According to r2SCAN+D4, a sheet of InGaSe2 [R3m] (3 layers) (remark: doubtful) has an ionization potential (IP) of 5.94 eV.

According to vdW-DF-cx, a (0001)-oriented surface of beta-Si3N4 (7.3 Å film) has an ionization potential (IP) of 5.74 eV.